Computed values

With HSE06, we obtain for a (11-20) film of MgLa2HfO6 (about 11 Å thick, with S for the outermost O) a conduction band minimum below the vacuum level of 3.48 eV.
Calculations on a (110)-oriented surface of ScHfRhZn intermetallic (space group P4mm) (4.6 Å film) with HSE06 yield a computed band gap E$_g$ of 0.00 eV.
With vdW-DF3-opt2, we obtain for the hafnium zirconium tungsten phosphide Hf$_3$Zr$_{13}$W$_2$P$_{18}$ (space group P1) (middle pair) (remark: doubtful: it includes the strain energy of another functional's geometry) a pair interaction energy (negative = attractive) of -0.372 eV.
Calculations on SrMn2Ge2 (space group Fmmm) with PBEsol (remark: doubtful: it relaxed to a cell whose proportions differ from the given one's by over 8%) yield a net magnetization of 0.84 μB per atom.
With PBEsol, we obtain for a (010)-oriented surface of magnesium beryllium selenide MgBeSe$_2$ (space group Cm) (7.7 Å film) an E$_{vac}$ − E$_{VBM}$ of 6.08 eV.
With MS-PBEl, we obtain for Ta$_3$NbNi$_4$Pt$_4$ intermetallic (space group Pmm2) (remark: doubtful: it includes the strain energy of another functional's geometry) a formation enthalpy of -0.54 eV/atom.
Calculations on Pb substituting for Ga in ScAg2GaS4 (space group I-4) (1 in 5) with r2SCAN yield an a of 5.752 Å, a unit cell dimension c of 11.31 Å, a ⟨d$_{NN}$⟩ (dopant site, 4-fold coordination) of 2.682 Å and a volumetric strain based on volume per atom of 2.333 %.
Calculations on a neutral vacant Ru site (Va$_{\mathrm{Ru}}$) (site 3 of 4) in TaRu$_2$RhAl$_2$ intermetallic (space group P4mm) (48-atom cell) with PBEsol yield an electronic density of states near the Fermi level (within about 0.4 eV) of 0.561 states/eV per atom.
With r2SCAN, we obtain for a neutral Ti vacancy (site 4 of 4) in Ti4GeSb7 (space group Pm) (24-atom cell, from the pure elements) an energy of formation of 2.41 eV.
Calculations on ZrHfPd$_2$ intermetallic (space group Cmmm) with PET-MAD-S 1.6 (machine-learned potential) yield an average volume per atom of 18.5 Å^3/atom.
With r²SCAN+D3(BJ)-ATM, we obtain for the palladium gold antimonide Pd$_{12}$Au$_3$Sb (space group P4/mmm) an electronic density of states near the Fermi level (within about 0.4 eV) of 0.989 states/eV per atom.
With r2SCAN, we obtain for a neutral Zr antisite on the Pd site (Zr$_{\mathrm{Pd}}$) in ZrPd$_2$ intermetallic (space group I4/mmm) (27-atom cell, Zr-rich) an energy of formation of 0.40 eV.
Calculations on the Ag$_2$HgSiS$_3$Se(010) surface (space group Cm) (3.9 Å film) with r2SCAN yield a conduction band minimum below the vacuum level of 4.98 eV.
Calculations on Fe-site Cr (Cr$_{\mathrm{Fe}}$) in iron aluminum germanide Fe$_2$AlGe (space group Fm$\bar{3}$m) (1 in 16) with TM yield an electronic density of states near the Fermi level (within about 0.4 eV) of 0.787 states/eV per atom, a spin polarisation near the Fermi level of -5.16 % and a maximum spin magnetic moment on a single atom of 2.289 μB.
With HSE06, we obtain for a (101)-oriented surface of ZrPd$_2$Zn$_2$ intermetallic (space group P4/mbm) (10.6 Å film) an electronic density of states near the Fermi level (within about 0.2 eV) of 0.411 states/eV per atom.
Calculations on the (001) surface of Mg2Au3Ag4 (space group C2/m) (8.1 Å film) with r2SCAN yield a surface energy σ of 1.13 J/m2.